{"compound": "HfZrO4", "space_group": "Pc", "system": "Fe on Hf's site, polar orthorhombic phase, Hf and Zr in alternate (001) planes, charge +2, spin 2, about C1 symmetry, nucleus: Fe with 6 O at 1.79 to 1.94 Å, part of the defect and with the most spin", "method": "HSE06", "remark": "transition-metal guests' couplings missed their lab check; a lower, rearranged state exists; the ground state is unsure; the orbital term is left out, and may be large", "smallest-magnitude eigenvalue of the iron-57 hyperfine A-tensor [MHz]": -10.5, "⁵⁷Fe principal HFCC (middle of the three by magnitude) [MHz]": -11.3, "largest-magnitude principal value of the ⁵⁷Fe hyperfine tensor [MHz]": -13.3, "core-polarization contribution to the ⁵⁷Fe isotropic hyperfine coupling constant [MHz]": -23.6}
{"compound": "silicon-I", "system": "interstitial iron atom adjacent to an interstitial hydrogen atom, charge +1, spin 1, about Cs symmetry, nucleus: Fe with 9 Si at 2.30 to 2.83 Å, part of the defect and with the most spin", "method": "HSE06", "remark": "transition-metal guests' couplings missed their lab check; the orbital term is left out, and may be large", "smallest-magnitude eigenvalue of the iron-57 hyperfine A-tensor [MHz]": -15.4, "⁵⁷Fe principal HFCC (middle of the three by magnitude) [MHz]": -17.2, "largest-magnitude principal value of the ⁵⁷Fe hyperfine tensor [MHz]": -24.7, "core-polarization contribution to the ⁵⁷Fe isotropic hyperfine coupling constant [MHz]": -39.0}
{"compound": "monoclinic hafnia", "system": "interstitial iron atom, charge +1, spin 3/2, about Ci symmetry, nucleus: Fe with 4 O at 2.01 to 2.04 Å and 2 Hf at 2.48 Å, part of the defect and with the most spin", "method": "HSE06", "remark": "transition-metal guests' couplings missed their lab check; the orbital term is left out, and may be large", "smallest-magnitude eigenvalue of the iron-57 hyperfine A-tensor [MHz]": -9.12, "⁵⁷Fe principal HFCC (middle of the three by magnitude) [MHz]": -15.4, "largest-magnitude principal value of the ⁵⁷Fe hyperfine tensor [MHz]": -37.8, "core-polarization contribution to the ⁵⁷Fe isotropic hyperfine coupling constant [MHz]": -31.6}
{"compound": "wurtzite ZnO", "space_group": "P63mc", "system": "Fe on Zn's site, charge +1, spin 5/2, about C3v symmetry, nucleus: Fe with 4 O at 1.89 to 1.90 Å, part of the defect and with the most spin", "method": "HSE06", "remark": "transition-metal guests' couplings missed their lab check; the orbital term is left out, and may be large", "smallest-magnitude eigenvalue of the iron-57 hyperfine A-tensor [MHz]": -18.9, "⁵⁷Fe principal HFCC (middle of the three by magnitude) [MHz]": -19.0, "largest-magnitude principal value of the ⁵⁷Fe hyperfine tensor [MHz]": -19.0, "core-polarization contribution to the ⁵⁷Fe isotropic hyperfine coupling constant [MHz]": -28.4}
{"compound": "4H-silicon carbide", "space_group": "P6_3mc", "system": "iron on the silicon site, 4H polytype, charge -1, spin 5/2, on the hexagonal site of Si, about C3v symmetry, nucleus: Fe with 4 C at 2.00 to 2.01 Å, part of the defect and with the most spin", "method": "HSE06", "remark": "transition-metal guests' couplings missed their lab check; the orbital term is left out, and may be large", "smallest-magnitude eigenvalue of the iron-57 hyperfine A-tensor [MHz]": -10.6, "⁵⁷Fe principal HFCC (middle of the three by magnitude) [MHz]": -10.6, "largest-magnitude principal value of the ⁵⁷Fe hyperfine tensor [MHz]": -10.6, "core-polarization contribution to the ⁵⁷Fe isotropic hyperfine coupling constant [MHz]": -25.1}
{"compound": "beta-Ga2O3", "space_group": "C2/m", "system": "Fe on Ga's site next to interstitial H, charge +1, spin 5/2, on the Ga site with 6 O at a mean 2.00 Å, about Cs symmetry, nucleus: Fe with 6 O at 1.92 to 2.16 Å, part of the defect and with the most spin", "method": "HSE06", "remark": "transition-metal guests' couplings missed their lab check; the orbital term is left out, and may be large", "smallest-magnitude eigenvalue of the iron-57 hyperfine A-tensor [MHz]": -19.9, "⁵⁷Fe principal HFCC (middle of the three by magnitude) [MHz]": -20.0, "largest-magnitude principal value of the ⁵⁷Fe hyperfine tensor [MHz]": -20.4, "core-polarization contribution to the ⁵⁷Fe isotropic hyperfine coupling constant [MHz]": -29.8}
{"compound": "wurtzite gallium nitride", "system": "iron on the gallium site, charge 0, spin 5/2, about C3v symmetry, nucleus: Fe with 4 N at 1.96 to 1.97 Å, part of the defect and with the most spin", "method": "HSE06", "remark": "transition-metal guests' couplings missed their lab check; the orbital term is left out, and may be large", "smallest-magnitude eigenvalue of the iron-57 hyperfine A-tensor [MHz]": -15.4, "⁵⁷Fe principal HFCC (middle of the three by magnitude) [MHz]": -15.5, "largest-magnitude principal value of the ⁵⁷Fe hyperfine tensor [MHz]": -15.5, "core-polarization contribution to the ⁵⁷Fe isotropic hyperfine coupling constant [MHz]": -27.3}